{"compound": "gaseous SbH2(OH)", "method": "PBE0-D3(BJ)", "Sb-H bond length (central atom to ligand) [Å]": 1.722, "Sb-O bond length (central atom to ligand) [Å]": 1.970, "intrinsic atomic orbital charge on the central Sb [e]": 0.73, "central-atom Sb charge from Bader charge analysis [e]": 1.33}